BeSiAs2 in I-42d, on the lattice of BeSiP2 by GLLB-SC -> calculated band gap 1.26 eV
Sr2LaTaO6 in R-3, on the lattice of Ca2LaTaO6 by CAM-B3LYP -> calculated smallest valence-to-conduction band gap at the same k-point 8.884 eV